| Crystal | System | Theory | Remark | Result |
|---|---|---|---|---|
| amorphous In-Ga-Zn oxide (In:Ga:Zn = 1:1:2) | Zn atom (bonded to 4 O at 1.91 to 2.13 Å), defect-free, quenched sample 8 | LAK on r²SCAN geometries | such values missed their lab check; a learned potential made the glass | ⁶⁷Zn C_Q 25.6 MHz |
| amorphous Ga-Zn oxide (Ga:Zn = 2:1) | Zn atom (bonded to 4 O at 1.91 to 2.09 Å) (the lower in coupling of 2 such), defect-free, quenched sample 3 | r²SCAN with semicore states | such values missed their lab check; a learned potential made the glass | ⁶⁷Zn C_Q -26.2 MHz |
| amorphous Ga-Zn-O with Ga:Zn = 1:2 | Zn atom (bonded to 5 O; 3.61 Å from the defect) at an O vacancy (charge 0; the missing O was bonded to 1 Ga and 2 Zn; nearest metals Ga at 1.5 Å, Zn at 1.5 Å, Zn at 2.1 Å, Ga at 3.2 Å and Zn at 3.4 Å) | r²SCAN | such values missed their lab check; a learned potential made the glass | ⁶⁷Zn C_Q 12.7 MHz; EFG asymmetry parameter η 0.15 |
| amorphous In-Zn-O with In:Zn = 5:1 | Zn atom (bonded to 5 O; 3.25 Å from the defect) at an O vacancy (charge +2; the missing O was bonded to 4 In; nearest metals In at 1.8 Å, In at 2.4 Å, In at 2.9 Å, In at 3.0 Å and Zn at 3.2 Å) | r²SCAN | such values missed their lab check; a learned potential made the glass | ⁶⁷Zn C_Q 18.6 MHz; EFG asymmetry parameter η 0.49 |
| non-crystalline In–Ga–Zn oxide with [In]:[Ga]:[Zn] = 2:1:3 | Zn atom (with a share of the trapped electrons; neighbours O at 2.02, 2.08 and 2.10 Å; nearest metal Zn at 2.43 Å; 1.63 Å from the defect) at an O vacancy (charge 0; the missing O was bonded to 1 In, 1 Ga and 2 Zn; nearest metals Zn at 1.6 Å, Zn at 1.6 Å, In at 2.0 Å, Ga at 2.3 Å and Zn at 3.3 Å) | r²SCAN | such values missed their lab check; a learned potential made the glass | ⁶⁷Zn C_Q 21.7 MHz; EFG asymmetry parameter η 0.06 |
| amorphous Ga-Zn-O with Ga:Zn = 1:5 | Zn atom (bonded to 4 O; 2.83 Å from the defect) at interstitial H (charge -1; as a hydroxyl; nearest metals Zn at 2.4 Å, Zn at 2.5 Å, Zn at 2.6 Å, Zn at 2.6 Å and Zn at 2.8 Å) | LAK on r²SCAN geometries | such values missed their lab check; a learned potential made the glass; it may ionize in a larger cell; metals trap two of the electrons, and in HSE06 such forms are almost never as stable as charge +1; includes a lasting rearrangement of the glass | ⁶⁷Zn C_Q -27.3 MHz |
| amorphous Ga-Zn oxide (Ga:Zn = 1:1) | Zn atom (bonded to 4 O; 2.95 Å from the defect) at an O vacancy (charge +2; the missing O was bonded to 3 Ga; nearest metals Ga at 1.8 Å, Ga at 2.2 Å, Ga at 2.5 Å, Zn at 2.9 Å and Zn at 3.8 Å) | LAK on r²SCAN geometries | such values missed their lab check; a learned potential made the glass; includes a lasting rearrangement of the glass | ⁶⁷Zn C_Q -23.9 MHz |
| non-crystalline In–Ga–Zn oxide with [In]:[Ga]:[Zn] = 3:2:1 | Zn atom (bonded to 4 O and 1 H; to 4 O without the defect; 1.77 Å from the defect) at an O vacancy holding one H (charge -1; as H on metal; the missing O was bonded to 1 In, 1 Ga and 2 Zn; nearest metals Ga at 1.8 Å, Zn at 2.1 Å, In at 2.4 Å, Zn at 2.7 Å and Ga at 3.2 Å) | LAK on r²SCAN geometries | such values missed their lab check; a learned potential made the glass; it may ionize in a larger cell; metals trap two of the electrons, and in HSE06 such forms are almost never as stable as charge +1 | ⁶⁷Zn C_Q -19.4 MHz |